With DFT-HSE06, we obtain for V2TaCN2 (Cm) (remark: doubtful: it includes the strain energy of another functional's geometry) a formation energy from the elements of -0.9 eV/atom.